SevenNet-l3i5 (machine-learned potential) gives tetragonal LaTeSe2O [P4/nmm] a bulk modulus of 57 GPa.